| Formula | Space group | Functional | Volume [Å³/atom] |
|---|---|---|---|
| Pd2HfO5 | P2/m | r²SCAN | 11.9 |